Simulation summary

Al2Fe7Sc3 (space group R-3m); r²SCAN+SOC; orbital moments (spins along a, Al) -0.003 μB
Ge3TeSe2 (space group P3m1), holes; HSE06+SOC; Seebeck coefficient at 900 K (doping 1e+18 per cm³) -12 μV/K
uranyl chloride (space group Pnma), 300 K; DFT (r2SCAN); median lifetime (heat carriers along the best direction) 6.8 ps
CdAg2SiTe4 (space group I-42m), neutral vacancy on the Cd sublattice, Cd-rich; r²SCAN+rVV10 (remark: ends as Ag on Cd's site, 4.5 Å from a vacancy of Ag); change of net moment 0.0 μB
PtCo5Mg2B2 (space group P4/mbm); r²SCAN+SOC; orbital moments (spins along a, Pt) 0.113 μB
Os2La2Ge2C (space group C2/m); DFT (r2SCAN); field gradient Vzz (Os) -13.3 ×10²¹ V/m²; field gradient's asymmetry (Os) 0.41
Pd5AuAs (space group P4/mmm); DFT (r2SCAN); field gradient Vzz (Au) 5.50 ×10²¹ V/m²; field gradient's asymmetry (Au) 0.00; quadrupole coupling size (Au) 72.7 MHz; highest NQR line (Au) 36.3 MHz
yttrium metaphosphate (space group C222_1), 300 K; DFT (r2SCAN); lattice thermal conductivity within one 100 nm grain (a) 1.5 W/(m K); lattice thermal conductivity within one 100 nm grain (b) 2.0 W/(m K); lattice thermal conductivity within one 100 nm grain (c) 1.5 W/(m K)